First-principles data

VSiC2 (space group R3m) by DFT-PBEsol -> resistivity times mean free path, ρλ (mean over directions) 13.69 10⁻¹⁶ Ω m², resistivity times mean free path, ρλ (in the basal plane) 15.83 10⁻¹⁶ Ω m², resistivity times mean free path, ρλ (along c) 10.78 10⁻¹⁶ Ω m², Poisson's ratio (Hill average) 0.306, longitudinal speed of sound in a polycrystal 9.249 km/s, transverse speed of sound in a polycrystal 4.889 km/s
Mo₂ReSSe₅ (space group Cm), -0.8% isotropic strain within the (001) plane by r2SCAN+rVV10 -> calculated band gap 0.00 eV